Calculated properties

| compound | space group | system | measured | method | remark | result |
|---|---|---|---|---|---|---|
| wurtzite aluminum nitride | #186 | iron substitutional on aluminum, charge q = 0, 2S = 5 | - | r²SCAN + T-matrix | not checked against measurements; leaves out scattering by the defect's spin or reorientation | frequency of resonant phonon scattering 5.8 THz |
| gaseous RhMeCl2 | - | name: dichloro(methyl)rhodium | - | ωB97M-V without VV10//ωB97X-D3(BJ) | a ground state's spin is unsure | μ 1.48 D |
| aqueous-phase scission of the germanium–tin bond in GeH3-SnH3 (a molecular model for GeSn) by the OH⁻ ion | - | 3 extra explicit H2O, [etchant] = 1 M, direct route, no adduct | - | DLPNO-CCSD(T)/CBS//B3LYP-D4 plus ωB97M-V/SMD solvation | this method missed its lab check; the change with temperature is unreliable | log10 k (Eyring, per bond, k in s⁻¹, 80 °C, 1 M etchant) -4.5 |
| anatase TiO2 co-doped with 2 In on Ti and 2 Cl on O sites per 8 formula units | - | most stable arrangement identified, unstressed, Cm (No. 8), ideal anatase frame with a ≤ b, mechanically clamped monodomain at 0 K | - | r²SCAN+rVV10 with PBEsol's Born charges and ε∞ | this method missed its lab check; the anatase cell is probably only metastable | secant permittivity along a between ±1 MV/cm 19.9; induced dipole moment per unit volume along a at 1 MV/cm 1.67 μC/cm²; stored energy density ∫E dP from 0 to 1 MV/cm along a 0.84 J/cm³ |
| elementary step Co(CH2CHCH)(CO)3* + * → Co(CO)3* + CH2CHCH* on Si-terminated CoSi2(111) | - | - | - | r²SCAN+rVV10//rev-vdW-DF2 | this method puts whole depositions too far uphill | ΔE of reaction with adsorbates at infinite separation -0.26 eV |
| zinc-blende-type ZnO alloyed with Mg at a cation fraction of 25% | - | unstressed, disorder represented by a single Zn36Mg12O48 quasirandom cell | - | r²SCAN+rVV10 | not checked against measurements | energy relative to the wurtzite phase 24.8 meV per formula unit |
| tetragonal (P42/nmc) Hf0.5Zr0.5O2 co-doped with Gd on 12.5% and Si on 6.25% of the cation sites, with compensating vacancies on 3.12% of the O sites | - | unstressed, disorder represented by a single Hf13Zr13Gd4Si2O62 quasirandom cell | - | DFT (r2SCAN) | not checked against measurements; the tetragonal cell is distorted, and is tetragonal only on average; 4f levels left out | calculated band gap (counting any defect levels) 4.43 eV |
| Al in place of Zr paired with a vacancy of O at the 180° domain wall on (100) in polar orthorhombic (Pca21) ZrO2 | - | with the tetragonal pattern reversed and the polar layers in register, charge +1, defect at (0, 0, 0) and (0.25, -0.25, 0.25) of the non-polar parent's cell, 3-fold O site, one defect per 51 Å² of wall, wall moving with oxygen crossing the cation plane | - | PBEsol on r²SCAN+rVV10 geometries | not checked against measurements | barrier to domain-wall motion in the defect-free reference, same wall area 0.086 eV |
| CH2CH* → C2H2* + H* on the Si-terminated C54-TiSi2(111) surface | - | - | - | harmonic transition-state theory on optB88-vdW//rev-vdW-DF2 | the same calculation in rev-vdW-DF2 missed its lab check on barriers | log10(k_f/s⁻¹) at 200 °C 6.9; log10(k_f/s⁻¹) at 300 °C 8.0; log10(k_f/s⁻¹) at 400 °C 8.7; log10(k_rev/s⁻¹) at 300 °C, per site at unit coverages 7.0 |
| Rh on Ti's site in amorphous Ti35Al15N50 | - | mean over sites | - | PBEsol on r²SCAN geometries | not checked against measurements; a learned potential made the glass; only 1 site gave a value; sites were chosen for an easy hop of the host's atom | vacancy binding energy, E_b, with a neighbouring Ti vacancy (positive if attractive) -0.64 eV; vacancy-hop activation energy relative to Ti self-diffusion (migration barrier difference minus binding energy) 0.78 eV |
| amorphous InGaZnO_x (In/Ga/Zn molar ratio 5/1/3) | - | In atom (neighbours O at 2.05, 2.16, 2.18, 2.29 and 2.38 Å; nearest metal Zn at 3.13 Å; 2.13 Å from the defect) at an O vacancy (charge +1; the missing O was bonded to 4 In; nearest metals In at 1.9 Å, In at 2.1 Å, In at 2.1 Å, In at 2.5 Å and Zn at 3.2 Å) | - | DFT (r2SCAN) | a learned potential made the glass; the structure isn't a minimum in HSE06; it may ionize in a larger cell; this form is never the stable one in HSE06 | s-like net spin within the atom's PAW radius 0.031 electrons; p-electron spin moment of the atom within its PAW sphere 0.018 electrons; d-orbital spin population in the atom's PAW sphere 0.006 electrons |
| α-quartz silica | #154 | nitrogen–gallium complex (N_O–Ga_Si), charge -1, spin 1/2, about C1 symmetry, nucleus: O with 1 Si at 1.57 Å and 1 Ga at 1.81 Å, 2.96 Å from the atom with the most spin | - | hybrid DFT (HSE06) | - | atomic p spin population ρ_p (PAW sphere) 0.010 electrons |
| bare Cu(111) slab | - | surface Cu atom (bonded to 9 Cu, and to C of the adsorbate; 0.1 Å above the adsorbate-free surface's top heavy atom; one of 3 alike) beside reacted Fe(CO)5 (split into C4FeO4 (on Cu) and CO (on Cu)), adsorbed at a surface density of 1.14 × 10¹⁴ per cm² | - | r²SCAN+rVV10 | other products may be lower | shortest Cu–Cu bond length 2.50 angstrom; maximum Cu–Cu bond length 2.56 angstrom; surface–adsorbate Cu–C bond length 2.02 angstrom |
| amorphous In-Ga-O with In:Ga = 3:1 | - | In atom (bonded to 6 O at 2.09 to 2.25 Å), defect-free, melt-quenched sample 4 | - | LAK on r²SCAN geometries | such values missed their lab check, which had only other elements; a learned potential made the glass | ¹¹⁵In C_Q 131 MHz |
| wurtzite AlN with Ca on 16.7% of the cation sites and Hf on 16.7% of the cation sites | - | (0001) film at 0% biaxial strain, one quasi-random Al32Ca8Hf8N48 cell | - | r²SCAN+rVV10 | - | calculated density 4.693 g/cc; effective polar-mode frequency perpendicular to the c-axis 564 cm-1; effective polar phonon frequency along c 471 cm-1 |
| amorphous InGaZnO4 (cooled at 270 K/ps) | - | O atom (of a hydroxyl; neighbours Ga at 1.93 Å (which has 4 O), In at 2.35 Å (6 O); H at 0.975 Å; 0.97 Å from the defect) at interstitial H (charge +1; as a hydroxyl; nearest metals Ga at 2.4 Å, In at 2.6 Å, In at 2.8 Å, Zn at 2.9 Å and Ga at 3.1 Å) | - | r²SCAN ΔSCF | a learned potential made the glass; without the cell's charged background, about 0.2 eV higher per unit of positive charge | O 1s XPS binding energy shift vs. the mean over O atoms in the defect-free film 1.94 eV |
| hexagonal cobalt (11-28) surface | #194 | unreconstructed (0001) vicinal | Co (Fm-3m): mean surface energy 2.282 J/m² (high temperature, near melting point) | RPBE on rescaled PBEsol geometries | not checked against measurements | specific surface energy 2.23 J/m2 |
| Si at the symmetric tilt GB in hcp Ru with boundary plane (10-13) and tilt axis [1-210] | - | occupying Ru lattice sites, 1.5 solutes per nm² | - | r²SCAN + Landauer transport | this method missed its lab check on pure metals' clean boundaries; may not be converged | additional specific resistance due to the solute 0.086 fΩ m²; RA product 0.405 fΩ m²; mean electron reflectance 41.6 %; Landauer conductance per unit area 1.029 ×10¹⁵ S/m² |
| a single Cu adatom on Ir(111) with a quarter monolayer of O | - | - | - | r²SCAN+rVV10 | not checked against measurements; the added element's arrangement is assumed | ΔE_hop, easy direction 0.304 eV |
| wurtzite Al0.67Sc0.33N with Gd on 4.17% of the cation sites | - | stress-free, one quasi-random Al30Sc16Gd2N48 cell | - | DFT (LDA) | the same calculation in r2SCAN+rVV10 missed its lab check | high-frequency dielectric constant perpendicular to the c axis 5.55; ε_∞,∥ 5.81 |
| N + Os system (two neutral atoms in free space) | - | lowest-energy electronic state found | - | scalar-relativistic r²SCAN | - | E_HOMO at R = 0.5 Å -3.13 eV; E_HOMO at R = 0.6 Å -2.72 eV; E_HOMO at R = 0.7 Å -3.68 eV; E_HOMO at R = 0.8 Å -3.90 eV; E_HOMO at R = 0.9 Å -4.20 eV; E_HOMO at R = 1 Å -4.55 eV |
| W2C | P-31m | dissolved Si, rich limits set by the pure elements or spontaneous vacancies, ignoring other compounds | - | optB86b-vdW on r²SCAN geometries | the same calculation in r2SCAN missed its lab check | equilibrium activation energy Q for diffusion via W vacancies in the W-rich limit, measured from its lowest-energy site 3.48 eV; equilibrium activation energy Q for diffusion via W vacancies in the C-rich limit, measured from its lowest-energy site 3.41 eV |
| cubic trinickel silicide | #221 | Si_Ni-V_Ni pair | - | DFT-PBEsol | not checked against measurements | association energy for Ni vacancy and Si on Ni's site (isolated defects minus complex) 0.13 eV |
| reaction Ti(CH3)Cp2* → Ti(CH3)(Cp)* + (Cp)* on Al-terminated Al3Ti(110) | - | - | - | RPBE//rev-vdW-DF2 | this method puts whole depositions too far uphill | ΔE of reaction with adsorbates at infinite separation -0.15 eV |
| amorphous In-Ga-Zn oxide (In:Ga:Zn = 5:1:6) | - | Zn atom (bonded to 4 O; 3.16 Å from the defect) at an O vacancy holding one H (charge -1; as H on metal; the missing O was bonded to 1 In, 1 Ga and 1 Zn; nearest metals Ga at 1.6 Å, In at 2.2 Å, Zn at 2.9 Å, In at 3.3 Å and In at 3.5 Å) | - | LAK on r²SCAN geometries | such values missed their lab check; a learned potential made the glass; it may ionize in a larger cell; metals trap two of the electrons, and in HSE06 such forms are almost never as stable as charge +1; the sign means little, as η is near 1 | electric quadrupole interaction constant C_Q(⁶⁷Zn) 10.9 MHz |
| diamond cubic silicon | #227 | substitutional rhodium atom, spin-polarized, total moment 1 μB at charge state 0 and 0 μB at charge state -1 | - | DFT (r2SCAN) | from an extrapolated curve; such barriers missed their lab check, and real ones can be far lower | classical activation energy for hole capture at charge -1, from the CC diagram 0.60 eV |
| amorphous In-Zn-O with In:Zn = 1:2 | - | In atom (bonded to 5 O; 3.61 Å from the defect) at an O vacancy holding two H (charge 0; as two H on metals; the missing O was bonded to 2 In and 2 Zn; nearest metals Zn at 1.9 Å, In at 2.1 Å, In at 2.2 Å, Zn at 3.0 Å and Zn at 3.3 Å) | - | DFT (r2SCAN) | not checked against measurements; a learned potential made the glass; with the core hole its sign may differ | initial-state chemical shift of the In 1s binding energy from its mean in the defect-free film -0.05 eV; In 1s BE shift (initial state only, same atom, defective minus pristine) -0.20 eV |
| dissociative attachment of a free electron to GeH2 (gas phase, products GeH⁻ and H) | - | - | - | r²SCAN-D4//ωB97X-D3(BJ) | not checked against measurements | thermochemical reaction threshold ΔE(0 K) 1.50 eV |
| N dopant at the O site of amorphous In-Ga-O with cation ratio In:Ga = 2:1 | - | parent site O, CN = 3: Ga 1.83 Å, In 2.11 Å, In 2.19 Å, Fermi level: CBM, references: ½N2, ½O2 | - | HISS | a learned potential made the glass; not checked against measurements, and a related check on crystals missed; one site in one model | E_f (q = +1) 6.19 eV; E_f (q = -1) 4.08 eV |
| Mo(110) (clean surface) | - | reaction Ru(tmm)(CO)3 → C7H5O3Ru* + H* (by C-H scission; Ru(tmm)(CO)3 = tricarbonyl(trimethylenemethane)ruthenium), at a gas pressure of 10 Pa, in a 1.12 nm² simulation cell | - | transition-state theory on rev-vdW-DF2//r²SCAN+rVV10 | this method missed its lab check on sticking probabilities; the adsorbed molecule has a nearly broken bond; with estimated vibrations | Arrhenius activation energy referenced to the adsorbed state at 250 °C 0.43 eV; base-10 logarithm of the unimolecular rate constant from the adsorbed state in s⁻¹ at 250 °C 9.2 |
| post-reaction complex for the gas-phase ligand metathesis NbI5 + AlH(CH3)2 → NbHI4 + Al(CH3)2I | - | singlet state | - | ωB97M-V//ωB97X-D3(BJ) | not checked against measurements | enthalpy at 298 K with respect to the infinitely separated reactants -150.8 kJ/mol |
| gas-phase reaction Si(CH3)3(OCH3) + cyclo[OSiH2OSiH2] → Si(CH3)3(OSiH2OSiH2OCH3) | - | second reactant: a molecular model of a siloxane ring of two Si; surface modeled: silica | - | ωB97X-D3(BJ) | - | Δ‡S at 298 K and 1 bar (singlet PES, referenced to separated reactants) -198.8 J/(mol K); vibrational zero-point component of Δ‡H on the singlet PES referenced to the separated reactants 10.8 kJ/mol |